Compound, System, Theory, Remark, Result
SnF₄(001) facet, "reaction Sn(HCOO)2* + 2 F* → Sn vacancy + SnF2(HCOO)2(g) at a top Sn atom (originally bonded to 6 F), 1.65 nm² cell", ωB97M-V//r²SCAN+rVV10, not checked against measurements, desorption energy of the etch product 3.77 eV
glassy SiO₂ of low density, one NO molecule, PBE0-D3(BJ) on r²SCAN+rVV10 geometries, not checked against measurements; the glass is a bond-switching model; the search can miss sites where the gas takes an electron or reacts, "solution energy at the lowest site (from the free gas, negative if bound, median over 5 cells) -0.26 eV"